According to DFT-PBEsol, the (010) surface of CdZn2O3 (space group Imm2) (10.0 Å film) has an average nearest-neighbor distance of 1.962 Å, a height difference between the highest and lowest nuclei in the film of 8.654 Å and a min. internuclear distance of 1.859 Å.
According to r2SCAN+D3(BJ), a neutral As monovacancy in a sheet of GeAsSe (vs. pure elements, 24 atoms/cell) (remark: doubtful: it includes the strain energy of another functional's geometry) has a defect formation enthalpy ΔH_f of 1.95 eV.
According to rigid-ion Morse (force field), MgZnScAl3O8 (space group R3m) has a v_t (polycrystal) of 4.503 km s⁻¹ and a Debye temperature from elastic wave velocities of 695.8 K.
At the DFT-PBEsol level, substitutional Sb on the Ta site in hexagonal TaSiC2 (space group P63mc, hexagonal) (doped with 12.5% antimony) shows a unit-cell parameter a of 3.212 Å, a lattice parameter c of 11.02 Å, a mean dopant-site bond length (CN = 4) of 2.130 Å and an atomic volume change ΔΩ/Ω_0 of 0.902 %.
At the DFT-PBE level, the (1 1 0) facet of cubic BeTe (space group F-43m, cubic) (t_film = 6.0 Å) shows an electron affinity (EA) of 4.29 eV.
At the DFT-PBEsol level, the (11-20) facet of hexagonal LiNa2SbO4 (space group P-6m2, hexagonal) (t_film = 3.6 Å) shows an ionization potential of 4.29 eV.
According to DFT-PBE, the (0001) facet of phenacite-type Ge3N4 (t_film = 4.7 Å) has an average nearest-neighbor distance of 1.816 Å, a height difference between the highest and lowest nuclei in the film of 3.860 Å and a min. internuclear distance of 1.762 Å.
At the SevenNet-0 (machine-learned potential) level, the (10-10) facet of trigonal Ta2HfC3 (space group P-3m1, trigonal) (t_film = 5.5 Å) shows a γ_surf of 3.51 J/m2.
According to DFT-r2SCAN, zinc-blende MgSe (space group F-43m) has a theoretical direct band gap of 3.339 eV. In the lab, it shows a band gap of 4.05 eV (zinc blende, 300 K).
At the PET-OMat-S+D3(BJ) (machine-learned potential) level, triclinic ZnMg5Hg2S4Se4 (space group P1, triclinic) shows a VRH shear modulus G of 16.52 GPa, an E_Hill of 45.01 GPa, a largest normal-mode wavenumber at the simulation cell's Brillouin-zone center of 368.1 1/cm, an alloy formation enthalpy from the Cm parent compounds HgZn3S2Se2 and HgMg3S2Se2 of 8.968 meV/atom, a Hill-averaged Poisson ratio of 0.362 and a v_L (polycrystal) of 4.174 km s⁻¹.
At the DFT-PBEsol level, cubic NiSi2 (space group Fm-3m, cubic) shows a formation enthalpy of -0.44 eV atom⁻¹. When NiSi2 (Fm-3m) is measured, the formation enthalpy is -87.7 kJ/mol.
At the DFT-r2SCAN level, the (1 0 0) facet of orthorhombic HfO2 (space group Pca21, orthorhombic) (t_film = 10.4 Å) shows an ionization potential of 7.42 eV.
At the DFT-r2SCAN level, the (010) surface of InGa2Sb3 (space group Cm) (6.7 Å film) shows an ionization potential of 4.79 eV.
According to DFT-r2SCAN, neutral antisite Zr on the Nb sublattice in tetragonal NbZrO4 (space group P-4m2, tetragonal) (vs. pure elements, 24 atoms/cell) has a defect formation enthalpy ΔH_f of -3.62 eV.
According to DFT-PBE, rhombohedral Al4GaPAs4 (space group R3m, rhombohedral) has a unit-cell parameter a of 4.023 Å, a lattice parameter c of 49.26 Å, a D_calc of 3.667 g cm⁻³, an average nearest-neighbor distance of 2.451 Å and a min. internuclear distance of 2.390 Å.
At the PET-OMat-S+D3(BJ) (machine-learned potential) level, AlIn3Ga2Se4S2 (space group Cm) shows a cell volume per atom of 25.9 Å³/atom.